{"compound": "wz-CoO(0001) with 5.7 bridging OH nm⁻², as a model of the native oxide on cobalt", "system": "reaction O-H* + Mo(NtBu)2(NMe2)2 → O-Mo(NtBu)(NHtBu)(NMe2)2* (Mo(NtBu)2(NMe2)2 = bis(tert-butylimido)bis(dimethylamido)molybdenum), cell footprint 1.40 nm²", "method": "r²SCAN+rVV10", "Bader charge of the reacting H atom at the transition state [e]": 0.54, "Bader charge of the reacting Mo atom at the transition state [e]": 2.40, "Bader charge of the reacting N atom at the transition state [e]": -1.18}